DFT-HSE06 run on F_O in a-Ga2O3, per-site values, averaged (remark: a learned potential made the glass; not checked against measurements) finished: (-/+) defect level below the bottom of the conduction band = 0.01 eV
DFT-HSE06 run on zinc-blende SiGe (space group F-43m), Ag on Si's site, an ordered alloy, net spin 1 μB at charge 0 and 2 μB at charge -1 (remark: the spin is unsure) finished: configuration-coordinate difference ΔQ between the q = 0 and q = -1 equilibrium geometries = 1.95 amu^½ Å, maximum atomic displacement between charge states 0 and -1 = 0.09 Å
DFT-r2SCAN run on SiC (space group P6_3mc), Nb_Si at the Si core of the basal-plane 30° Shockley partial dislocation, 4H polytype, Burgers vector 1/3⟨1-100⟩, line along ⟨11-20⟩, glide plane (0001), core structure: glide set, with its core atoms paired along the line, one defect per 12.3 Å of line finished: dNN(Nb) at the dislocation core, q = +1 = 2.03 Å, Löwdin Q(Nb), core site, charge state +1 = 1.24 e, distance from the dislocation core center to the most stable site, q = +1 = 2.7 Å, excess Voronoi volume, in the undecorated dislocation core, of the lowest-energy site for defect charge +1 = 4.3 %
ωB97M-V/SMD//B3LYP-D4 run on second intermediate in the aqueous cleavage of the Si-Si bond of SiH3-SiH3 (a cluster model of silicon) by OH⁻, 2 further explicit waters, etchant at 1 mol/L, associative path; at this point: with the bond broken and a new group on the center finished: q_IAO(central Si) = 1.02 e, partial charge on the leaving silicon from intrinsic atomic orbital analysis = -0.27 e, Wiberg bond index of the newly formed Si–O bond = 0.75
DFT-r2SCAN run on beta-Si3N4, Ti–C complex (Ti_Si–C_Si), spin state with total moment 0 μB for defect charge -2 and 1 μB for defect charge -3, metastable form of the defect at charge -3 (remark: the spin is unsure; such barriers missed their lab check, and real ones can be far lower) finished: electron capture barrier Eb (classical, CCD, initial charge state q = -2) = 0.03 eV, non-radiative electron-capture barrier by Marcus theory, starting from charge state -2 = 0.03 eV
DFT-r2SCAN run on hafnon (HfSiO4), vacancy–Si complex (Vac_O–Si_Hf), charge +2, atom: O with 2 Si at 1.66 to 1.76 Å and 1 Hf at 2.32 Å, 4.3 Å from the defect finished: ground-state Bader charge of O = -1.61 e, defect-induced change in the Bader charge on oxygen = -0.13 e
rev-vdW-DF2 run on reaction SiH2I2* → SiH2I* + I* on Ni-terminated δ-Ni2Si(100) (axes b < a < c) precovered with 5.7 I per nm², periodic surface cell of 1.05 square nanometres (remark: this method missed its lab check on clean surfaces' barriers; an adsorbed state may be short-lived; a lower path, on which other bonds change too, may exist) finished: transition-state energy relative to the adsorbed reactant = 0.88 eV, ETS − E(separately adsorbed products) = 1.13 eV
RPBE//rev-vdW-DF2 run on reaction Ru(MeCp)2* → Ru(cyclo[C(CH2)CHCHCHCH])(MeCp)* + H* on Ru(0001) precovered with 7.5 O per nm², periodic surface cell of 1.59 square nanometres (remark: the barrier may be too high, as the path starts above the reactants' lowest state; the reactant is unbound in this method, so this means little) finished: transition-state energy relative to the adsorbed reactant = 1.14 eV
PBEsol on HSE06 geometries run on Al2O3/4H-SiC(0001), interstitial H (charge +1; 4.0 Å into the amorphous Al2O3 from the interface at the Si face (0001) of 4H-SiC; nearest its centre are H at 0.0 Å, O at 1.0 Å and O at 2.2 Å) in a stack (remark: atoms' shifts narrowly missed their lab check; one small model of the interface) finished: defect-induced O 1s XPS binding energy shift in the initial-state approximation, averaged over the 2 atoms forming the lower-valued of 2 sets located 2.8 Å from the center of the defect = 0.38 eV, initial-state O 1s core-electron binding energy shift (ΔCEBE) induced by the defect on one atom lying 2.8 Å from its centre, the higher in value of 2 classes at that radius = 0.50 eV, initial-state O 1s BE shift due to the defect for the atom with the lower of 2 distinct values 3.0 Å from its center = 0.39 eV, initial-state O 1s core-electron binding energy shift (ΔCEBE) induced by the defect on one atom lying 3.0 Å from its centre, the higher in value of 2 classes at that radius = 0.45 eV, initial-state Al 2p BE shift due to the defect for the atom with the lower of 2 distinct values 3.0 Å from its center = 0.38 eV, initial-state Al 2p core-electron binding energy shift (ΔCEBE) induced by the defect on one atom lying 3.0 Å from its centre, the higher in value of 2 classes at that radius = 0.47 eV
r2SCAN on HSE06 geometries run on C (space group Fd-3m), substitutional Cd dopant, charge +1, spin 3/2, about Td symmetry, nucleus: Cd with 12 C at 1.92 to 2.58 Å, part of the defect, 1.92 Å from the atom with the most spin finished: Voronoi spin population of the atom = 0.289 electrons
rev-vdW-DF2 run on TiCl4(ads) → TiCl3(ads) + Cl(ads) on Al-terminated Al3Ti(110), CH3CH(CH2)CH3-precovered at 3.6 nm⁻², periodic surface cell of 1.4 square nanometres (remark: this method missed its lab check on clean surfaces' barriers; the layer rearranges into a higher form than its reference, and a lower one may exist; getting through the layer probably has a higher barrier; it binds differently on the clean surface) finished: coverage-induced shift of the transition-state energy from its clean-surface value, both relative to the gas phase = 2.11 eV
r2SCAN molecular dynamics run on Si(111):H (1 H per top Si) after H → I exchange at 5.2 sites/nm², recoil ejection of SiI from the surface, kick along the outward normal to the group SiI as a whole, which has 3 Si-Si bonds to the surface and whose Si lies 2.45 Å below the highest atom, 1.15 nm² cell at 0 K, one trajectory after a recoil of 29.17 eV, the departing fragment being the kicked atoms with any ligands that hung on them, less any that have broken away finished: departing fragment's kinetic energy normal to the surface at 64.91 fs = 20.36 eV, departing fragment's kinetic energy normal to the surface at 74.87 fs = 19.82 eV, departing fragment's kinetic energy normal to the surface at 124.79 fs = 1.69 eV